First-principles data

| Crystal | System | Method | Remark | Shortest W-Cl bond distance [Å] | Length of the longest tungsten–chlorine bond [Å] | Length of the shortest bond from tungsten to surface iridium [Å] | Largest W(adsorbate)–Ir(surface) bond distance [Å] | Perpendicular height above the outermost heavy atom of the adsorbate-free substrate [Å] |
|---|---|---|---|---|---|---|---|---|
| bare Ir(111) slab | W atom (in Cl5W; bonded to 5 Cl, and to 3 Ir of the surface) of reacted WCl6 (split into Cl5W (on Ir) and Cl (on Ir)), adsorbed at a surface density of 0.98 × 10¹⁴ per cm² | r2SCAN+rVV10 | other products may be lower | 2.33 | 2.54 | 2.47 | 2.74 | 2.2 |